First-principles data

Calculations on an In atom (bonded to 5 O at 2.08 to 2.43 Å) in amorphous InGaZnO_x (In/Ga/Zn molar ratio 3/2/1) (sample 4, generated by quenching, no defect introduced) with LAK on r²SCAN geometries (remark: such values missed their lab check, which had only other elements; a learned potential made the glass) yield a ¹¹⁵In nuclear quadrupole coupling constant (C_Q) of -259 MHz.
Calculations on an In atom (bonded to 5 O; 3.40 Å from the defect) at interstitial H (charge +1; as a hydroxyl; nearest metals Zn at 2.5 Å, In at 2.6 Å, In at 2.6 Å, In at 3.3 Å and Zn at 3.4 Å) in amorphous InGaZnO_x (In/Ga/Zn molar ratio 4/1/1) with r2SCAN (remark: such values missed their lab check, which had only other elements; a learned potential made the glass) yield a ¹¹⁵In nuclear quadrupole coupling constant (C_Q) of -201 MHz and an electric field gradient asymmetry parameter of 0.74.
Calculations on an In atom (bonded to 5 O; 2.81 Å from the defect) at interstitial H (charge -1; as H on metal; nearest metals In at 1.9 Å, In at 2.0 Å, In at 2.8 Å, Zn at 3.0 Å and In at 3.2 Å) in amorphous InZnO_x (In/Zn = 5/1) with r2SCAN (remark: such values missed their lab check, which had only other elements; a learned potential made the glass; usually not the lowest form at this charge; includes a lasting rearrangement of the glass) yield a ¹¹⁵In nuclear quadrupole coupling constant (C_Q) of -133 MHz and an electric field gradient asymmetry parameter of 0.89.
With HSE06 on r²SCAN geometries, we obtain for an In atom (bonded to 6 O and 1 H; to 6 O without the defect; 2.02 Å from the defect) at an O vacancy with one H 3.2 Å away (charge -1; as H on metal; the missing O was bonded to 1 In and 2 Ga; the metals nearest to the vacant site are In at 1.7 Å, Ga at 1.7 Å, Ga at 2.2 Å, Ga at 2.6 Å and Ga at 3.5 Å) in amorphous InGaO_x (In/Ga = 1/1) (remark: such values missed their lab check, which had only other elements; a learned potential made the glass; metals trap two of the electrons, and in HSE06 such forms are almost never as stable as charge +1; includes a lasting rearrangement of the glass) a ¹¹⁵In nuclear quadrupole coupling constant (C_Q) of -97 MHz.
With HSE06 on r²SCAN geometries, we obtain for an In atom (bonded to 6 O; 2.05 Å from the defect) at an O vacancy (charge +2; the missing O was bonded to 3 In; nearest metals In at 2.1 Å, In at 2.2 Å, In at 2.4 Å, In at 2.8 Å and In at 3.3 Å) in amorphous In₂O₃ (remark: such values missed their lab check, which had only other elements; a learned potential made the glass) a ¹¹⁵In nuclear quadrupole coupling constant (C_Q) of -178 MHz.
With LAK on r²SCAN geometries, we obtain for an In atom (bonded to 6 O; 3.90 Å from the defect) at an O vacancy holding one H (charge -1; as H on metal; the missing O was bonded to 1 Ga and 3 Zn; nearest metals Ga at 1.8 Å, Zn at 1.9 Å, Zn at 2.5 Å, Zn at 2.9 Å and Zn at 3.3 Å) in amorphous InGaZnO_x (In/Ga/Zn molar ratio 2/1/3) (remark: such values missed their lab check, which had only other elements; a learned potential made the glass; it may ionize in a larger cell; metals trap two of the electrons, and in HSE06 such forms are almost never as stable as charge +1) a ¹¹⁵In nuclear quadrupole coupling constant (C_Q) of -347 MHz.
Calculations on an In atom (bonded to 5 O; 3.96 Å from the defect) at an O vacancy holding one H (charge +1; as H on metal; the missing O was bonded to 3 In and 1 Ga; nearest metals Ga at 1.9 Å, In at 2.3 Å, In at 2.5 Å, In at 2.8 Å and In at 3.5 Å) in amorphous InGaZnO_x (In/Ga/Zn molar ratio 10/1/1) with HSE06 on r²SCAN geometries (remark: such values missed their lab check, which had only other elements; a learned potential made the glass) yield a ¹¹⁵In nuclear quadrupole coupling constant (C_Q) of 241 MHz.
With r2SCAN, we obtain for an In atom (bonded to 5 O; 3.77 Å from the defect) at an O vacancy holding two H (charge 0; as two H on metals; the missing O was bonded to 2 In and 2 Zn; nearest metals Zn at 2.1 Å, In at 2.3 Å, In at 2.5 Å, In at 3.0 Å and Zn at 3.3 Å) in amorphous In-Zn oxide (In:Zn = 2:1) (remark: such values missed their lab check, which had only other elements; a learned potential made the glass; includes a lasting rearrangement of the glass) a ¹¹⁵In nuclear quadrupole coupling constant (C_Q) of -293 MHz and an electric field gradient asymmetry parameter of 0.49.
With r²SCAN with semicore states, we obtain for an In atom (bonded to 6 O at 2.12 to 2.57 Å) in amorphous InGaO_x (In/Ga = 1/5) (sample 7, generated by quenching, no defect introduced) (remark: such values missed their lab check, which had only other elements; a learned potential made the glass) a ¹¹⁵In nuclear quadrupole coupling constant (C_Q) of 247 MHz.
Calculations on an In atom (bonded to 6 O; 3.64 Å from the defect) at interstitial H (charge -1; as a hydroxyl; nearest metals Ga at 2.5 Å, Ga at 2.5 Å, Ga at 2.8 Å, In at 2.8 Å and In at 3.0 Å) in amorphous InGaZnO_x (In/Ga/Zn molar ratio 1/2/1) with r2SCAN (remark: such values missed their lab check, which had only other elements; a learned potential made the glass; it may ionize in a larger cell; metals trap two of the electrons, and in HSE06 such forms are almost never as stable as charge +1; includes a lasting rearrangement of the glass) yield a ¹¹⁵In nuclear quadrupole coupling constant (C_Q) of 158 MHz and an electric field gradient asymmetry parameter of 0.88.
Calculations on an In atom (bonded to 6 O at 2.05 to 2.34 Å) in amorphous In-Ga-Zn oxide (In:Ga:Zn = 3:1:1) (defect-free, quenched sample 7) with LAK on r²SCAN geometries (remark: such values missed their lab check, which had only other elements; a learned potential made the glass) yield a ¹¹⁵In nuclear quadrupole coupling constant (C_Q) of -295 MHz.
Calculations on an In atom (bonded to 5 O; 3.00 Å from the defect) at an O vacancy (charge +2; the missing O was bonded to 2 In and 1 Ga; nearest metals Ga at 2.0 Å, In at 2.1 Å, In at 2.5 Å, In at 3.0 Å and In at 3.2 Å) in amorphous InGaO_x (In/Ga = 1/2) with r2SCAN (remark: such values missed their lab check, which had only other elements; a learned potential made the glass) yield a ¹¹⁵In nuclear quadrupole coupling constant (C_Q) of -123 MHz and an electric field gradient asymmetry parameter of 0.66.
Calculations on an In atom (bonded to 5 O; 3.45 Å from the defect) at an O vacancy holding one H (charge +1; as H on metal; the missing O was bonded to 1 In and 3 Zn; nearest metals Zn at 1.9 Å, Zn at 2.0 Å, In at 2.3 Å, Zn at 2.6 Å and Zn at 3.4 Å) in amorphous InZnO_x (In/Zn = 1/2) with r2SCAN (remark: such values missed their lab check, which had only other elements; a learned potential made the glass) yield a ¹¹⁵In nuclear quadrupole coupling constant (C_Q) of -164 MHz and an electric field gradient asymmetry parameter of 0.37.
With LAK on r²SCAN geometries, we obtain for an In atom (bonded to 5 O and 1 H; to 6 O without the defect; 2.13 Å from the defect) at an O vacancy holding one H (charge +1; as H on metal; the missing O was bonded to 2 In and 2 Zn; nearest metals Zn at 1.9 Å, In at 2.1 Å, In at 2.2 Å, Zn at 2.3 Å and Zn at 3.0 Å) in amorphous InZnO_x (In/Zn = 1/1) (remark: such values missed their lab check, which had only other elements; a learned potential made the glass; the sign means little, as η is near 1) a ¹¹⁵In nuclear quadrupole coupling constant (C_Q) of 143 MHz.
Calculations on an In atom (bonded to 6 O; 2.55 Å from the defect) at interstitial H (charge -1; as a hydroxyl; nearest metals In at 2.5 Å, In at 2.7 Å, In at 2.7 Å, In at 2.7 Å and In at 2.8 Å) in amorphous InGaO_x (In/Ga = 2/1) with LAK on r²SCAN geometries (remark: such values missed their lab check, which had only other elements; a learned potential made the glass; metals trap two of the electrons, and in HSE06 such forms are almost never as stable as charge +1; includes a lasting rearrangement of the glass) yield a ¹¹⁵In nuclear quadrupole coupling constant (C_Q) of -156 MHz.
With r²SCAN with semicore states, we obtain for an In atom (bonded to 6 O at 2.07 to 2.45 Å) in amorphous InGaZnO_x (In/Ga/Zn molar ratio 2/1/2) (sample 7, generated by quenching, no defect introduced) (remark: such values missed their lab check, which had only other elements; a learned potential made the glass) a ¹¹⁵In nuclear quadrupole coupling constant (C_Q) of -348 MHz.
Calculations on an In atom (bonded to 5 O and 1 H; to 6 O without the defect; 2.28 Å from the defect) at interstitial H (charge -1; as H on metal; nearest metals Ga at 1.6 Å, In at 2.3 Å, In at 3.0 Å, Ga at 3.4 Å and In at 3.5 Å) in amorphous InGaO_x (In/Ga = 3/1) with r2SCAN (remark: such values missed their lab check, which had only other elements; a learned potential made the glass; usually not the lowest form at this charge; includes a lasting rearrangement of the glass) yield a ¹¹⁵In nuclear quadrupole coupling constant (C_Q) of 243 MHz and an electric field gradient asymmetry parameter of 0.57.
With r2SCAN, we obtain for an In atom (bonded to 6 O; 2.41 Å from the defect) at an O vacancy holding one H (charge -1; as H on metal; the missing O was bonded to 3 In and 1 Ga; nearest metals Ga at 2.0 Å, In at 2.3 Å, In at 2.3 Å, In at 2.4 Å and Ga at 2.8 Å) in amorphous InGaZnO_x (In/Ga/Zn molar ratio 2/3/1) (remark: such values missed their lab check, which had only other elements; a learned potential made the glass; it may ionize in a larger cell; metals trap two of the electrons, and in HSE06 such forms are almost never as stable as charge +1; includes a lasting rearrangement of the glass) a ¹¹⁵In nuclear quadrupole coupling constant (C_Q) of 260 MHz and an electric field gradient asymmetry parameter of 0.52.
Calculations on an In atom (bonded to 5 O; to 6 O without the defect; 2.36 Å from the defect) at an O vacancy holding one H (charge +1; as H on metal; the missing O was bonded to 2 In and 2 Zn; nearest metals Zn at 1.9 Å, Zn at 2.0 Å, In at 2.2 Å, In at 2.4 Å and Ga at 3.3 Å) in amorphous InGaZnO_x (In/Ga/Zn molar ratio 5/1/3) with LAK on r²SCAN geometries (remark: such values missed their lab check, which had only other elements; a learned potential made the glass; the sign means little, as η is near 1) yield a ¹¹⁵In nuclear quadrupole coupling constant (C_Q) of 186 MHz.
Calculations on an In atom (bonded to 6 O at 2.09 to 2.39 Å) in amorphous InGaZnO_x (In/Ga/Zn molar ratio 2/1/1) (sample 8, generated by quenching, no defect introduced) with r²SCAN with semicore states (remark: such values missed their lab check, which had only other elements; a learned potential made the glass) yield a ¹¹⁵In nuclear quadrupole coupling constant (C_Q) of -237 MHz.
With LAK on r²SCAN geometries, we obtain for an In atom (bonded to 6 O; 3.86 Å from the defect) at an O vacancy (charge 0; the missing O was bonded to 1 In, 1 Ga and 1 Zn; nearest metals Zn at 1.5 Å, In at 1.6 Å, Ga at 2.6 Å, Ga at 3.3 Å and In at 3.7 Å) in amorphous InGaZnO₄ cooled from the melt at 3 K/ps (remark: such values missed their lab check, which had only other elements; a learned potential made the glass) a ¹¹⁵In nuclear quadrupole coupling constant (C_Q) of 102 MHz.
Calculations on an In atom (bonded to 5 O and 1 H; to 5 O without the defect; 1.90 Å from the defect) at interstitial H (charge -1; as H on metal; nearest metals In at 1.8 Å, In at 1.9 Å, In at 2.8 Å, Ga at 3.1 Å and In at 3.5 Å) in amorphous InGaZnO_x (In/Ga/Zn molar ratio 5/1/6) with LAK on r²SCAN geometries (remark: such values missed their lab check, which had only other elements; a learned potential made the glass; usually not the lowest form at this charge; includes a lasting rearrangement of the glass) yield a ¹¹⁵In nuclear quadrupole coupling constant (C_Q) of -265 MHz.
With LAK on r²SCAN geometries, we obtain for an In atom (bonded to 5 O; 3.08 Å from the defect) at interstitial H (charge -1; as H on metal; nearest metals Zn at 1.8 Å, In at 1.9 Å, Ga at 2.9 Å, Zn at 2.9 Å and In at 3.1 Å) in amorphous InGaZnO_x (In/Ga/Zn molar ratio 1/4/1) (remark: such values missed their lab check, which had only other elements; a learned potential made the glass; usually not the lowest form at this charge) a ¹¹⁵In nuclear quadrupole coupling constant (C_Q) of 306 MHz.